1. 4H-silicon carbide [P6₃mc], Ti dopant on a Si site neighboring a Si vacancy defect, 4H polytype, charge -2, spin 1, on the hexagonal site of Si and the quasi-cubic site of Si, about Cs symmetry, nucleus: Si with 4 C at 1.83 to 1.91 Å, 1.83 Å from the atom with the most spin, mean of 2 alike, the 2nd highest in isotropic coupling's size of 3 such: HSE06 net spin on the atom (in its Voronoi cell) 0.008 electrons, net s spin on the atom (in its PAW sphere) -0.003 electrons, net p spin on the atom (in its PAW sphere) -0.005 electrons, net d spin on the atom (in its PAW sphere) 0.009 electrons
2. silicon-I, W interstitial, charge +1, spin 1/2, about C3v symmetry, nucleus: Si with 4 Si at 2.34 to 2.38 Å and 1 W at 2.50 Å, 2.5 Å from the atom with the most spin: DD-PBE0 on HSE06 geometries (remark: sensitive to the k-mesh) net spin on the atom (in its Voronoi cell) 0.019 electrons
3. monoclinic HfO2 [P21/c], La on Hf's site next to interstitial H, charge -1, spin 1/2, about C1 symmetry, nucleus: Hf with 7 O at 2.03 to 2.26 Å and 1 H at 2.37 Å, with the most spin: DD-PBE0 on HSE06 geometries (remark: this charge is never the stable one) net spin on the atom (in its Voronoi cell) 0.312 electrons
4. quartz (silica) [P3₂21], Ga dopant on a Si site neighboring a P dopant on a Si site, charge -1, spin 1/2, about C1 symmetry, nucleus: Si with 4 O at 1.61 to 1.62 Å, 3.03 Å from the atom with the most spin: PBEsol on HSE06 geometries (remark: this charge is never the stable one) net spin on the atom (in its Voronoi cell) 0.006 electrons